First-principles data

With PET-OMat-S (machine-learned potential), we obtain for Cd1 Pb1 Se1 Te1 in R3m a frequency of the lowest Γ-point optical mode (negative values denote imaginary frequencies) of 43.45 1/cm.